Computed values

amorphous InGaZnO4 (cooled at 270 K/ps), O atom (bonded to 1 In, 1 Ga and 2 Zn; 2.77 Å from the defect) at an O vacancy (charge 0; the missing O was bonded to 1 In and 2 Zn; nearest metals Zn at 1.4 Å, In at 1.7 Å, Zn at 1.8 Å, In at 3.2 Å and Zn at 3.5 Å); r2SCAN (remark: such values missed their lab check; a learned potential made the glass; the structure isn't a minimum in HSE06); ¹⁷O QCC (C_Q): 2.65 MHz; quadrupole asymmetry parameter η: 0.85
a-In-Zn-O (cation ratio In:Zn = 1:3), O atom (bonded to 1 In and 3 Zn at 1.93 to 2.17 Å), quenched sample no. 2, free of defects; LAK on r2SCAN geometries (remark: such values missed their lab check; a learned potential made the glass; the sign means little, as η is near 1); ¹⁷O QCC (C_Q): -3.01 MHz
amorphous 4:2:3 indium-gallium-zinc oxide, O atom (bonded to 1 Ga and 2 Zn; 2.65 Å from the defect) at interstitial H (charge -1; as H on metal; nearest metals Zn at 1.7 Å, In at 2.0 Å, Zn at 2.4 Å, Ga at 3.2 Å and In at 3.2 Å); LAK on r2SCAN geometries (remark: such values missed their lab check; a learned potential made the glass; usually not the lowest form at this charge; the sign means little, as η is near 1); ¹⁷O QCC (C_Q): 4.70 MHz
amorphous In-Ga-Zn oxide (In:Ga:Zn = 1:1:2), O atom (bonded to 1 Ga and 2 Zn; 3.13 Å from the defect) at interstitial H (charge -1; as a hydroxyl; nearest metals Zn at 2.6 Å, Zn at 2.6 Å, Ga at 2.6 Å, Ga at 2.6 Å and In at 2.9 Å); r2SCAN (remark: such values missed their lab check; a learned potential made the glass; metals trap two of the electrons, and in HSE06 such forms are almost never as stable as charge +1; includes a lasting rearrangement of the glass); ¹⁷O QCC (C_Q): 4.94 MHz; quadrupole asymmetry parameter η: 0.38
a-In-Zn-O (cation ratio In:Zn = 1:1), O atom (bonded to 4 In; 3.69 Å from the defect) at an O vacancy holding two H (charge +2; as one H on metal and a hydroxyl; the missing O was bonded to 3 In and 1 Zn; nearest metals Zn at 1.9 Å, In at 2.2 Å, In at 2.2 Å, In at 2.7 Å and Zn at 3.3 Å); HSE06 on r2SCAN geometries (remark: such values missed their lab check; a learned potential made the glass; the structure isn't a minimum in HSE06); ¹⁷O QCC (C_Q): 6.59 MHz
amorphous 1:3:2 indium-gallium-zinc oxide, O atom (bonded to 1 Ga and 2 Zn; 3.60 Å from the defect) at an O vacancy holding two H (charge 0; as two H on metals; the missing O was bonded to 1 In, 1 Ga and 2 Zn; nearest metals Zn at 1.7 Å, Ga at 1.9 Å, Zn at 2.3 Å, In at 2.4 Å and Zn at 3.5 Å); r2SCAN (remark: such values missed their lab check; a learned potential made the glass); ¹⁷O QCC (C_Q): 4.78 MHz; quadrupole asymmetry parameter η: 0.14
amorphous 2:3:1 indium-gallium-zinc oxide, O atom (bonded to 2 In, 1 Ga and 1 Zn; 3.42 Å from the defect) at an O vacancy (charge +2; the missing O was bonded to 1 In and 2 Ga; nearest metals Ga at 2.2 Å, In at 2.3 Å, Ga at 2.4 Å, Ga at 3.4 Å and Zn at 3.5 Å); HSE06 on r2SCAN geometries (remark: such values missed their lab check; a learned potential made the glass); ¹⁷O QCC (C_Q): -3.12 MHz
a-In-Zn-O (cation ratio In:Zn = 2:1), O atom (bonded to 3 In and 1 Zn; 3.92 Å from the defect) at an O vacancy holding one H (charge -1; as H on metal; the missing O was bonded to 3 In; nearest metals In at 2.0 Å, In at 2.0 Å, In at 2.2 Å, In at 3.3 Å and In at 3.8 Å); LAK on r2SCAN geometries (remark: such values missed their lab check; a learned potential made the glass; the structure isn't a minimum in HSE06; it may ionize in a larger cell; metals trap two of the electrons, and in HSE06 such forms are almost never as stable as charge +1; includes a lasting rearrangement of the glass); ¹⁷O QCC (C_Q): -2.92 MHz
amorphous 3:1:2 indium-gallium-zinc oxide, O atom (bonded to 2 Ga and 1 Zn; 2.79 Å from the defect) at interstitial H (charge +1; as a hydroxyl; nearest metals Zn at 2.2 Å, Ga at 2.5 Å, Ga at 2.8 Å, Zn at 2.8 Å and In at 3.0 Å); LAK on r2SCAN geometries (remark: such values missed their lab check; a learned potential made the glass); ¹⁷O QCC (C_Q): 3.84 MHz
amorphous 3:2:1 indium-gallium-zinc oxide, O atom (bonded to 1 In and 2 Ga at 1.86 to 2.13 Å), quenched sample no. 2, free of defects; HSE06 on r2SCAN geometries (remark: such values missed their lab check; a learned potential made the glass); ¹⁷O QCC (C_Q): 6.51 MHz
amorphous In-Ga oxide (In:Ga = 3:1), O atom (bonded to 1 In and 2 Ga; 3.00 Å from the defect) at an O vacancy holding two H (charge 0; as two H on metals; the missing O was bonded to 1 In and 2 Ga; nearest metals Ga at 1.9 Å, Ga at 2.0 Å, In at 2.3 Å, In at 3.2 Å and Ga at 3.2 Å); r2SCAN (remark: such values missed their lab check; a learned potential made the glass); ¹⁷O QCC (C_Q): 4.41 MHz; quadrupole asymmetry parameter η: 0.85
amorphous In-Ga-Zn oxide (In:Ga:Zn = 4:1:1), O atom (bonded to 4 In; 3.04 Å from the defect) at an O vacancy holding one H (charge +1; as H on metal; the missing O was bonded to 2 In, 1 Ga and 1 Zn; nearest metals In at 2.1 Å, Ga at 2.1 Å, In at 2.2 Å, Zn at 2.4 Å and Zn at 3.4 Å); r2SCAN (remark: such values missed their lab check; a learned potential made the glass); ¹⁷O QCC (C_Q): 2.50 MHz; quadrupole asymmetry parameter η: 0.41
amorphous 3:1:1 indium-gallium-zinc oxide, O atom (bonded to 1 In, 2 Ga and 1 Zn; to 2 Ga and 1 Zn without the defect; 3.06 Å from the defect) at an O vacancy (charge 0; the missing O was bonded to 2 In and 1 Ga; nearest metals Ga at 1.6 Å, In at 1.9 Å, In at 2.6 Å, In at 3.5 Å and In at 3.7 Å); r2SCAN (remark: such values missed their lab check; a learned potential made the glass; it may ionize in a larger cell; the sign means little, as η is near 1); ¹⁷O QCC (C_Q): 3.02 MHz; quadrupole asymmetry parameter η: 0.92
amorphous Ga₂O₃, O atom (bonded to 4 Ga; 3.37 Å from the defect) at interstitial H (charge +1; as a hydroxyl; nearest metals Ga at 2.4 Å, Ga at 2.5 Å, Ga at 3.0 Å, Ga at 3.3 Å and Ga at 3.4 Å); HSE06 on r2SCAN geometries (remark: such values missed their lab check; a learned potential made the glass); ¹⁷O QCC (C_Q): 2.56 MHz
amorphous 1:3:6 indium-gallium-zinc oxide, O atom (bonded to 1 Ga and 2 Zn; 2.99 Å from the defect) at an O vacancy (charge 0; the missing O was bonded to 1 Ga and 3 Zn; nearest metals Ga at 1.6 Å, Zn at 1.6 Å, Zn at 1.9 Å, Zn at 2.5 Å and Zn at 3.3 Å); HSE06 on r2SCAN geometries (remark: such values missed their lab check; a learned potential made the glass); ¹⁷O QCC (C_Q): 5.74 MHz
amorphous 5:1:3 indium-gallium-zinc oxide, O atom (bonded to 3 In and 1 Zn; 3.42 Å from the defect) at an O vacancy holding one H (charge -1; as H on metal; the missing O was bonded to 3 In and 1 Zn; nearest metals In at 1.9 Å, Zn at 2.3 Å, In at 2.3 Å, In at 2.5 Å and In at 3.7 Å); HSE06 on r2SCAN geometries (remark: such values missed their lab check; a learned potential made the glass; it may ionize in a larger cell; metals trap two of the electrons, and in HSE06 such forms are almost never as stable as charge +1); ¹⁷O QCC (C_Q): 0.43 MHz
amorphous 2:2:1 indium-gallium-zinc oxide, O atom (bonded to 1 In, 1 Ga and 2 Zn at 1.96 to 2.11 Å), quenched sample no. 7, free of defects; HSE06 on r2SCAN geometries (remark: such values missed their lab check; a learned potential made the glass); ¹⁷O QCC (C_Q): -1.59 MHz
a-Ga-Zn-O (cation ratio Ga:Zn = 1:5), O atom (bonded to 4 Zn; 3.47 Å from the defect) at an O vacancy (charge 0; the missing O was bonded to 1 Ga and 3 Zn; nearest metals Zn at 1.3 Å, Zn at 1.6 Å, Zn at 1.8 Å, Ga at 2.3 Å and Zn at 3.3 Å); LAK on r2SCAN geometries (remark: such values missed their lab check; a learned potential made the glass); ¹⁷O QCC (C_Q): -3.61 MHz
amorphous In₂O₃, O atom (bonded to 3 In; 3.04 Å from the defect) at an O vacancy holding one H (charge +1; as H on metal; the missing O was bonded to 3 In; nearest metals In at 1.9 Å, In at 2.3 Å, In at 2.4 Å, In at 3.4 Å and In at 4.0 Å); HSE06 on r2SCAN geometries (remark: such values missed their lab check; a learned potential made the glass); ¹⁷O QCC (C_Q): 4.85 MHz
a-Ga-Zn-O (cation ratio Ga:Zn = 5:1), O atom (bonded to 4 Ga; to 3 Ga without the defect; 3.72 Å from the defect) at an O vacancy (charge 0; the missing O was bonded to 3 Ga; nearest metals Ga at 1.5 Å, Ga at 1.6 Å, Ga at 2.2 Å, Ga at 3.4 Å and Ga at 3.7 Å); r2SCAN (remark: such values missed their lab check; a learned potential made the glass); ¹⁷O QCC (C_Q): 3.09 MHz; quadrupole asymmetry parameter η: 0.19
amorphous 2:1:3 indium-gallium-zinc oxide, O atom (bonded to 2 In, 1 Ga and 1 Zn; 3.41 Å from the defect) at an O vacancy (charge 0; the missing O was bonded to 2 In and 2 Zn; nearest metals Zn at 1.6 Å, In at 1.7 Å, In at 2.4 Å, Zn at 2.4 Å and Zn at 3.7 Å); HSE06 on r2SCAN geometries (remark: such values missed their lab check; a learned potential made the glass); ¹⁷O QCC (C_Q): -2.51 MHz
amorphous 1:1:4 indium-gallium-zinc oxide, O atom (bonded to 4 Zn; 3.59 Å from the defect) at an O vacancy (charge 0; the missing O was bonded to 4 Zn; nearest metals Zn at 1.7 Å, Zn at 1.9 Å, Zn at 1.9 Å, Zn at 3.0 Å and In at 3.4 Å); r2SCAN (remark: such values missed their lab check; a learned potential made the glass; the sign means little, as η is near 1); ¹⁷O QCC (C_Q): -1.29 MHz; quadrupole asymmetry parameter η: 0.95
a-In-Ga-O (cation ratio In:Ga = 1:2), O atom (bonded to 1 In and 2 Ga; to 2 In and 1 Ga without the defect; 2.06 Å from the defect) at an O vacancy (charge 0; the missing O was bonded to 2 In and 2 Ga; nearest metals Ga at 1.8 Å, In at 1.8 Å, Ga at 2.2 Å, In at 2.8 Å and Ga at 3.5 Å); HSE06 on r2SCAN geometries (remark: such values missed their lab check; a learned potential made the glass; includes a lasting rearrangement of the glass); ¹⁷O QCC (C_Q): 4.62 MHz
amorphous 10:1:1 indium-gallium-zinc oxide, O atom (bonded to 3 In and 1 Zn; 3.37 Å from the defect) at an O vacancy (charge +2; the missing O was bonded to 3 In and 1 Zn; nearest metals In at 2.5 Å, In at 2.5 Å, In at 2.6 Å, Zn at 2.7 Å and In at 3.3 Å); LAK on r2SCAN geometries (remark: such values missed their lab check; a learned potential made the glass); ¹⁷O QCC (C_Q): -1.94 MHz
amorphous 1:2:1 indium-gallium-zinc oxide, O atom (bonded to 1 In and 2 Ga; 3.08 Å from the defect) at interstitial H (charge -1; as H on metal; nearest metals Zn at 1.7 Å, Ga at 1.9 Å, Ga at 2.5 Å, Ga at 2.8 Å and Zn at 3.1 Å); HSE06 on r2SCAN geometries (remark: such values missed their lab check; a learned potential made the glass; usually not the lowest form at this charge; includes a lasting rearrangement of the glass); ¹⁷O QCC (C_Q): 5.79 MHz
amorphous 5:1:6 indium-gallium-zinc oxide, O atom (bonded to 2 In, 1 Ga and 1 Zn; 3.12 Å from the defect) at interstitial H (charge -1; as a hydroxyl; nearest metals Zn at 2.4 Å, Zn at 2.5 Å, In at 2.5 Å, Zn at 2.5 Å and In at 2.9 Å); r2SCAN (remark: such values missed their lab check; a learned potential made the glass; metals trap two of the electrons, and in HSE06 such forms are almost never as stable as charge +1; includes a lasting rearrangement of the glass; the sign means little, as η is near 1); ¹⁷O QCC (C_Q): -1.94 MHz; quadrupole asymmetry parameter η: 0.98
amorphous Ga-Zn oxide (Ga:Zn = 2:1), O atom (bonded to 2 Ga and 1 Zn; 2.84 Å from the defect) at an O vacancy holding one H (charge +1; as H on metal; the missing O was bonded to 3 Ga; nearest metals Ga at 1.8 Å, Ga at 2.0 Å, Ga at 2.3 Å, Zn at 3.2 Å and Ga at 3.3 Å); HSE06 on r2SCAN geometries (remark: such values missed their lab check; a learned potential made the glass); ¹⁷O QCC (C_Q): 4.51 MHz